{"formula": "Y2Ge", "sg": "P31m", "case": "neutral V_Ge (site 1 of 2), 27-atom cell", "xc": "r2SCAN", "mean outward displacement of first-shell atoms from the defect site [Å]": -0.010, "maximum host-atom displacement Δr_max [Å]": 0.151}
{"formula": "HfTa2Nb3N6", "sg": "P-6m2", "case": "neutral Hf_Ta, 48-atom cell", "xc": "r2SCAN", "mean outward displacement of first-shell atoms from the defect site [Å]": 0.035, "maximum host-atom displacement Δr_max [Å]": 0.039}